Computed values

HSE06 hybrid DFT run on rhombohedral NaLaZr2O6 (No. 146) finished: calculated band gap = 5.53 eV
r²SCAN+D3(BJ) run on C2N2Te3 (Pnma), +2.4% biaxial strain in the (100) plane finished: calculated band gap = 1.78 eV
HSE06 hybrid DFT run on monoclinic ordered Hf1.5Ti0.5O (No. 12), lattice parameters set to Hf3ZrO2 values finished: calculated band gap = 0.00 eV
HSE06 hybrid DFT run on orthorhombic MgPb2SSe2 (No. 36) finished: calculated band gap = 1.56 eV
HISS+SOC run on monoclinic Sn6SSeTe4 (No. 8) finished: calculated band gap = 0.31 eV
HSE06 hybrid DFT run on In2Si2P3Br3, ultrathin sheet finished: calculated band gap = 2.43 eV
r2SCAN meta-GGA run on monoclinic RuAlO4 (No. 14) finished: calculated band gap = 0.00 eV
HSE12 run on C11b Cr2Al (No. 139) finished: calculated band gap = 0.00 eV
r²SCAN+rVV10 run on AlB2-type TaB2 (P6/mmm), +3.6% shear strain between [0001] and [11-20] finished: calculated band gap = 0.00 eV; vs observed: unstrained TaB2 (P6/mmm): band gap 0 eV (metallic, no gap)
DFT-LDA run on monoclinic NaSnCl3 (sodium trichlorostannate) (No. 6) finished: calculated band gap = 2.75 eV
RS-DDH run on C5H4F2OS2 (C2/c), +1% biaxial strain in the (100) plane finished: calculated band gap = 6.40 eV
sX-LDA run on monoclinic K2SrCd2Te4 (No. 12), (010) biaxial strain, ε = -2.4% finished: calculated band gap = 1.51 eV
MN12-SX run on tetragonal Al2Ni (No. 140) finished: calculated band gap = 0.00 eV
LDA+SOC run on VHg (P21/m) finished: calculated band gap = 0.00 eV
HSE06+D3 run on C6H10N4O (P-1), at 0.5 GPa finished: calculated band gap = 5.10 eV
DSH run on β-tridymite silicon(IV) oxide, under +1.2% shear between [1-100] and [0001] finished: calculated band gap = 10.56 eV; vs observed: unstrained SiO2 (hexagonal, P3121): band gap 8.9 eV (direct)